Computed values

r2SCAN+rVV10 run on bare Ti(0001), surface Ti atom (bonded to H and 9 Ti; 0.1 Å below the adsorbate-free surface's top heavy atom) beside reacted EtOH (split into C2H5O (on Ti) and H (on Ti)), coverage 0.84 per nm² (remark: other products may be lower) finished: bond length Ti-H = 1.84 Å, shortest bond length Ti-Ti = 2.75 Å, longest bond length Ti-Ti = 2.93 Å